rock-salt BaTe; DFT-LDA (remark: without LO-TO splitting); highest Γ-point phonon frequency: 100 1/cm
ordered Ga₀.₇₅Al₀.₂₅As (P3m1); r2SCAN meta-GGA; calculated min. direct gap: 1.075 eV; vs lab value: Ga0.75Al0.25As (alloy, F-43m): band gap = 1.81 eV (film, 300 K, direct, reflectivity)
ordered Ge₀.₇₅Si₀.₂₅O₂ (Cmmm), +3% biaxial strain in the (001) plane, other dimensions held; GGA-PBEsol; lowest zone-center optical phonon frequency (negative if imaginary): 153.7 1/cm; orientationally averaged electronic relative permittivity εr,∞: 4.336; orientationally averaged refractive index in the long-wavelength limit: 2.082
CsCl-type LuHg; GGA-PBE; ρ_calc: 12.85 g cm⁻³; nearest-neighbor distance averaged over all atoms: 3.159 angstrom; a-axis lattice constant: 3.648 angstrom; average nearest-neighbor distance at the 8-coordinate Hg site: 3.159 angstrom; vs lab value: a = 3.607 Å (CsCl type, 298 K)